r2SCAN with HSE06 band edges gives V_Cl in matlockite-type neodymium oxide chloride (at the chemical potential limit most favorable to the defect) (remark: further charges may be stable) a formation energy with Fermi level in mid gap of -1.17 eV.